First-principles data

- SrMg5Y4 (P4/mmm, No. 123), neutral magnesium vacancy defect (site 3 of 3), periodic cell with 40 atoms: AM05 electronic DOS in a window of about ±0.4 eV centered on the Fermi energy 1.067 states/eV per atom
- Ag4Sn (I4/m): hybrid DFT (HSE06) electronic DOS in a window of about ±0.4 eV centered on the Fermi energy 0.240 states/eV per atom, Hill shear modulus 23.22 GPa, aggregate Young's modulus Y (VRH) 63.67 GPa, C11 107.5 GPa, C12 68.16 GPa, C13 72.34 GPa
- Au7Ag2In2 (C2/m, No. 12): hybrid DFT (HSE06) electronic DOS in a window of about ±0.4 eV centered on the Fermi energy 0.246 states/eV per atom
- UPt5 (F-43m), Au substituting for Pt (6-fold site), 20% Au: DFT (PBEsol) electronic DOS in a window of about ±0.4 eV centered on the Fermi energy 1.533 states/eV per atom, spin polarization near the Fermi level 66.78 %, cell spin magnetic moment 1.186 μ_B, highest spin moment of any atom 1.306 μ_B